1. hydroxylated bixbyite In2O3(111) (3.4 bridging OH nm⁻²), etch step *In + *OH + HCl(g) + H2O(g) → *In-Cl + H2O(g) + H2O(g) (HCl turning OH into H2O, with H2O as the proton's relay), 1.78 nm² supercell: r2SCAN+rVV10 ΔE_ZPE (coadsorption of both molecules, before reaction) 0.17 eV, ZPE contribution to the overall reaction energy (reactants and products both separated) 0.07 eV